- short-circuited MoSi2(110)/wurtzite ZnO(0001)/MoSi2(110) capacitor, 8 cation planes thick, tetragonal MoSi2 strained to fit the film, abrupt single-domain model: LDA on r²SCAN+rVV10 geometries (remark: not checked against measurements; the electrode is strained by up to 5.6%; carriers spilled into the film in r2SCAN+rVV10, so barriers and fields reflect a pinned band edge, not the interface) electric field across the film thickness (negative when opposing the polarisation) 3.7 MV/cm